Calculated properties

compound & symmetry & case & functional & remark & γ_surf [J m-2] \\
\hline
CuAuTi2 & P4mm & (1 1 0) facet, 6.8 Å film & DFT (r2SCAN) & doubtful: it includes the strain energy of another functional's geometry & 1.82 \\